DFT results

crystal	symmetry	system	functional	remark	E_surf [J/m^2]	experiment
Sb7Te(10-11) slab	R-3m, rhombohedral	-	r²SCAN+rVV10	-	0.36	-
Al5NiO9(1 0 0) slab	Cc, monoclinic	-	r²SCAN+U	-	1.73	-
TlOs4Sb12(3 0 1) slab	Im-3, cubic	-	r²SCAN	-	0.87	-
LaTeF(21-30) slab	P63/mmc, hexagonal	-	r²SCAN+rVV10	-	0.77	-
Cd2Cu4MnTi6(0 0 1) slab	I4/mmm, tetragonal	-	r²SCAN	-	1.32	-
AlInI3(2 1 0) slab	P21/c, monoclinic	-	r²SCAN	-	0.07	-
In23EuAs8Se23Br(0 0 1) slab	Cm, monoclinic	-	r²SCAN+rVV10	-	0.54	-
L12 Co3Ta(1 1 0) slab	Pm-3m, cubic	-	r²SCAN	-	2.89	-
Cd20PdSe21	C2/m	(100) surface	r²SCAN	-	0.45	-
Rb2Cd2BrCl5	Pmc21	(210) surface	r²SCAN+rVV10	-	0.34	-
Mo8RuS15(0 0 1) slab	Cm, monoclinic	-	r²SCAN+rVV10	-	0.22	-
NaLiTlMgSbSe4	R3m	(10-17) surface	r²SCAN	-	0.27	-
WN	Pm-3m	(111) surface	r²SCAN	-	2.76	-
Al2Be13Si13P28(0 1 0) slab	P1, triclinic	-	r²SCAN	-	1.33	-
Rh8LiNa15F48(01-11) slab	P3, trigonal	-	r²SCAN	perhaps lowered by a distortion	0.34	-
ZrYB4(10-12) slab	P6/mmm, hexagonal	-	r²SCAN	-	2.37	-
La2SiON2Cl2	I-4	(101) surface	r²SCAN	may be polar	1.24	-
AlScCa3SiS8(0 1 0) slab	Pc, monoclinic	-	r²SCAN	-	0.79	-
Si33C31(2 1 1) slab	P-43m, cubic	-	r²SCAN	may be polar	3.62	-
bcc Ta(1 0 0) slab	-	-	r²SCAN	-	2.67	Ta (Im-3m): mean surface energy 2.5 J/m² (solid at melting point)
CuCa3Ba3Sb2(11-20) slab	P-62m, hexagonal	-	r²SCAN	-	0.55	-
Cu6Sr5O8(4 1 1) slab	Im-3m, cubic	-	r²SCAN	perhaps lowered by a distortion	0.91	-
HgPd8Ba3(10-11) slab	R3m, rhombohedral	-	r²SCAN	-	0.92	-
AlBe3N3(01-12) slab	R3m, rhombohedral	-	r²SCAN	-	2.13	-